Calculated properties

(11-20)-oriented MgHgO2 surface in R-3m, top layer MgHgO2, then MgHgO2 | r²SCAN | mean of the two principal surface stresses (tension positive): 0.3 N/m